Simulation summary

formula  symmetry  case  method  isomer shift against InSb (Sb) [mm/s]  quadrupole coupling (Sb) [mm/s]
Sn4BiSb  Pmmm  121Sb Mössbauer spectrum  r2SCAN+rVV10  -2.92  0.53